Calculations on Tc_Mg in MgO (charge: +2 e, spin state: S = 3/2, approximate point group: m-3m (O_h)) with PBEsol on HSE06 geometries yield a summed spin population Σρ(Mg) of 0.05 electrons, a summed spin population Σρ(O) of 0.75 electrons and a summed spin population Σρ(Tc) of 2.20 electrons.